## amorphous SiO2 surface bearing 4.1 OH per square nanometre, etch step (*O)3Si(OH) + HF(g) + H2O(g) → (*O)2SiF(OH) + *OH + H2O(g) (HF breaking the Si-O back bond, with H2O as the proton's relay), at a site where one Si atom starts bonded to O at 1.59, O at 1.61, O at 1.64, O at 1.65 Å, 1.45 nm² cell
r2SCAN+rVV10 results
remark: one patch of a glass that a learned potential made; one site of one small amorphous model; the surface is metastable, as it has a lower form
r(Si-F) at the TS, bond formed: 1.75 Å
O-H distance at the transition state (a bond that the reaction forms, shorter of two): 1.02 Å
O-H distance at the transition state (a bond that the reaction forms, longer of two): 1.42 Å
interatomic F-H distance in the activated complex (bond cleaved by the reaction): 1.51 Å
interatomic O-H distance in the activated complex (bond cleaved by the reaction): 1.07 Å
interatomic Si-O distance in the activated complex (bond cleaved by the reaction): 1.76 Å

## Si(110):H (1 H per top Si), etch step (*Si)(*SiH)2SiH + HF(g) + H2O(g) → (*SiH)2SiHF + *SiH + H2O(g) (HF breaking the Si-Si back bond, with H2O as the proton's relay), 1.25 nm² cell
r2SCAN+rVV10 results
remark: the saddle covers only part of the step
Si-F distance at the transition state (a bond that the reaction forms): 1.68 Å
O-H distance at the transition state (a bond that the reaction forms): 1.02 Å
Si-H distance at the transition state (a bond that the reaction forms): 2.78 Å
fluorine–hydrogen separation in the transition state for the bond that breaks: 1.41 Å
oxygen–hydrogen separation in the transition state for the bond that breaks: 0.99 Å
TS bond distance of the Si–Si bond cleaved in the reaction: 3.87 Å